First-principles data

TASK run on CsKPH5 (space group Cm) finished: harmonic mean of the directional hole effective masses = 2.405 m_e